| Formula | Space group | Case | Functional | Theoretical minimum vertical band gap [eV] |
|---|---|---|---|---|
| Hf3SnO8 | Amm2, #38 | +3.6% isotropic strain within the (001) plane | DFT-LDA | 2.286 |
| Sn3GeS8 | P2/m, #10 | at the lattice parameters of Sn3GeSe8 | PBE+D3(BJ) | 0.688 |